Calculated properties

With PET-OMat-S (machine-learned potential), we obtain for NbPt (Pmma) a mean atomic volume of 16.6 A^3/atom.

Calculations on Na2SrSbF (P4/mmm) with PET-MAD-S 1.6 (machine-learned potential) yield a mean atomic volume of 23.0 A^3/atom.

Calculations on Li₃VSe₄ (lithium vanadium selenide) (No. 215) with HSE06 yield a formation energy per atom of -1.10 eV atom⁻¹.

Calculations on MgZrN₂ (magnesium zirconium nitride) (No. 166) with B1WC yield a theoretical minimum direct energy gap of 3.259 eV.

Calculations on TiGe (titanium germanide) (No. 198) with PBEsol yield a mean atomic volume of 15.9 A^3/atom.

Calculations on bixbyite In2O3 (Ia-3) (+1.2% biaxial strain in the (001) plane) with HSE12s yield a theoretical bandgap of 2.82 eV. In experiments on unstrained In2O3 (cubic bixbyite, Ia-3), the band gap is 2.9 eV (indirect).

With r²SCAN, we obtain for Sc₅Ga₃N₈ (scandium gallium nitride) (No. 99) a directionally averaged hole effective mass (harmonic mean) of 0.386 m_0.

With vdW-DF-cx, we obtain for CsVS₂ (cesium vanadium sulfide) (No. 15) (lattice fixed to that of CsVSe₂) a magnetic moment per atom of 0.15 Bohr magnetons per atom.

With r²SCAN, we obtain for Mg2InGa (P4/mmm) a lattice parameter along the a axis of 3.161 Å, a lattice parameter c of 8.259 Å, a calculated density of 4.690 g/cm3 and an average distance from each atom to its closest neighbor of 2.972 Å.

Calculations on the Ti-Mo-Cu-Ni compound Ti₃MoCuNi (No. 139) with HSEsol yield a theoretical bandgap of 0.00 eV.

Calculations on B2 RuSi (-3.6% [111] uniaxial strain, lateral dimensions fixed) with PET-OMAD-S (machine-learned potential) (remark: without LO-TO splitting) yield a highest-frequency Γ mode without LO–TO splitting of 333 cm-1.

With TASK, we obtain for Mg₃ZnSn₂O₈ (magnesium zinc tin oxide) (No. 166) a theoretical minimum direct energy gap of 2.751 eV.

With CHGNet 0.3.0 (machine-learned potential), we obtain for Ti₄Ni₄In₂BiSb (No. 82) (under biaxial strain of -1.5% in the (001) plane) a mean atomic volume of 17.6 A^3/atom.

With HSE06, we obtain for the Hf-Au-Mg compound HfAu₂Mg (No. 123) (remark: without LO-TO splitting) a highest-frequency Γ mode without LO–TO splitting of 229 cm-1.

Calculations on MgTaN2 (I41/amd) with LDA yield a density of states N(E) averaged over approximately EF ± 0.2 eV of 0.212 states/eV per atom.

Calculations on SiS₂ (No. 137) with DD-PBE0 yield a theoretical minimum direct energy gap of 3.275 eV.